Simulation summary

Sc$_4$AgAl$_3$ (Pmmm, no. 47) by DFT (r2SCAN) => elastic tensor component C$_{44}$ 12.7 GPa, elastic tensor component C$_{55}$ 78.1 GPa, elastic tensor component C$_{66}$ 82.5 GPa
LaIrPdSn$_2$ (P4/nmm, no. 129) by DFT (r2SCAN) => volume-normalized absorption cross section of a small nanosphere in water (400–700 nm) 18 μm²/μm³, volume-normalized absorption cross section of a small nanosphere in water (700–1350 nm) 6.5 μm²/μm³
RbInBr2 (P4/mmm) by r2SCAN+rVV10 => closest In–Br contact distance 3.34 angstrom, closest Rb–Br contact distance 3.34 angstrom
GeRuSe (Pmn2$_1$, no. 31) by DFT (r2SCAN) => electron DOS mass m$_{de}$ 1.6 m₀, effective conduction band density of states (300 K) 5.3e+19 per cm³, energy distance from the lowest conduction band to the next 0.23 eV, effective mass of holes 1.3 m₀, m$_h$* (DOS) 3.7 m₀, VB effective density of states at 300 K 1.8e+20 per cm³
La$_4$Ni$_3$Ir (Pmm2, no. 25) by DFT (r2SCAN) => imaginary part of the interband dielectric function at 0.5 eV 42, imaginary part of the interband dielectric function at 0.75 eV 26, imaginary part of the interband dielectric function at 1 eV 24, imaginary part of the interband dielectric function at 1.25 eV 25, imaginary part of the interband dielectric function at 1.5 eV 26, imaginary part of the interband dielectric function at 2 eV 24
CsCuHg$_2$Cl$_8$ (P$\bar{1}$, no. 2) by r2SCAN+rVV10 => occupation n_3p per Cl atom 5.5, normalized first moment of the occupied Cl 3p projected density of states about the VBM -1.87 eV
Ti$_4$Co$_2$Ga$_5$ (P2/m, no. 10) by DFT (r2SCAN) => density of states at the Fermi level 0.37 per eV per atom
KCO2N3 (P21/c) by DFT (r2SCAN) => electron DOS mass m$_{de}$ 7.2 m₀, effective conduction band density of states (300 K) 4.8e+20 per cm³, energy distance from the lowest conduction band to the next 0.00 eV, effective mass of holes 8.5 m₀, m$_h$* (DOS) 8.2 m₀, VB effective density of states at 300 K 5.9e+20 per cm³
Ba$_8$RhPdAg$_2$ (P2/m, no. 10) by DFT (r2SCAN) => closest Ba–Rh contact distance 3.04 angstrom, closest Ba–Pd contact distance 3.16 angstrom, closest Ba–Ag contact distance 3.34 angstrom
RbAgBiBr6 (C2) by r2SCAN+rVV10 => conduction-band effective mass 12.00 m₀
Sr$_3$Pd$_8$Au (R$\bar{3}$m, no. 166) by DFT (r2SCAN) => bare conduction-electron plasma energy E$_p$ 2.67 eV, minimum Drude plasma frequency over polarization directions 1.97 eV, lowest plasmon excitation energy 8.94 eV, plasmonic FOM (−Re ε/Im ε) at 633 nm 0.18, solar absorptance at zero transmittance 43 %, T$_{vis}$ of a 10 nm film 26 %
Ba2BiFeS5 (Pnma) by r2SCAN+rVV10 => compression modulus 36 GPa
NiRhO$_2$ (Pmmm, no. 47) by r2SCAN+U => optical dielectric constant (real part, 633 nm) 6.5, ε$_2$ at 633 nm 5.8
C$_8$H$_{20}$I$_4$N$_2$Pb (P2$_1$/c, no. 14) by r2SCAN+rVV10 => calculated E$_g$^dir (with SOC) 1.75 eV
Ca$_2$Ni$_6$As$_5$ (I4/mmm, no. 139) by DFT (r2SCAN) => imaginary part of the interband dielectric function at 3 eV 8.0, imaginary part of the interband dielectric function at 5 eV 6.8
KCu(SO$_4$)$_2$ (C2/m, no. 12) by DFT (r2SCAN) => closest S–O contact distance 1.44 angstrom, closest Cu–O contact distance 1.85 angstrom, closest K–O contact distance 2.71 angstrom